| Crystal | Space group | Functional | Result |
|---|---|---|---|
| C18H32CuN2O8P2 | P-1 | r²SCAN+rVV10 | rate of change of the band gap with pressure -57.9 meV/GPa; computed slope of E_g versus the natural logarithm of volume 0.91 eV; computed a_V (lowest direct gap) 0.98 eV; B 15.7 GPa |
| alpha-nickel pyrophosphate | - | r²SCAN+U | rate of change of the band gap with pressure -1.6 meV/GPa; computed slope of E_g versus the natural logarithm of volume 0.22 eV; computed a_V (lowest direct gap) 0.05 eV; slope of ln(magnetic moment) vs. ln(volume) 0.01; B 135 GPa |
| C4H4BrN2NaO3 | C2/c | r²SCAN+rVV10 | rate of change of the band gap with pressure 40.0 meV/GPa; computed slope of E_g versus the natural logarithm of volume -0.85 eV; computed a_V (lowest direct gap) -0.91 eV; B 21.3 GPa |
| RbY2CuS4 | Cmcm | r²SCAN | rate of change of the band gap with pressure -36.7 meV/GPa; computed slope of E_g versus the natural logarithm of volume 2.13 eV; computed a_V (lowest direct gap) 1.69 eV; B 58.1 GPa |
| NaCuPO4 | P21/c | r²SCAN | rate of change of the band gap with pressure -17.3 meV/GPa; computed slope of E_g versus the natural logarithm of volume 1.43 eV; computed a_V (lowest direct gap) 1.42 eV; slope of ln(magnetic moment) vs. ln(volume) 0.06; B 82.7 GPa |
| Zn2V3O8 | P1 | r²SCAN+U | rate of change of the band gap with pressure -17.4 meV/GPa; computed slope of E_g versus the natural logarithm of volume 2.58 eV; computed a_V (lowest direct gap) 2.40 eV; slope of ln(magnetic moment) vs. ln(volume) 0.47; B 148 GPa |
| C24H20AlCl4P | I-4 | r²SCAN+rVV10 | rate of change of the band gap with pressure -129 meV/GPa; computed slope of E_g versus the natural logarithm of volume 1.48 eV; computed a_V (lowest direct gap) 0.43 eV; B 11.4 GPa |
| Sr3InP3 | Cmce | r²SCAN+rVV10 | rate of change of the band gap with pressure -30.2 meV/GPa; computed slope of E_g versus the natural logarithm of volume 1.49 eV; computed a_V (lowest direct gap) 1.49 eV; B 49.4 GPa |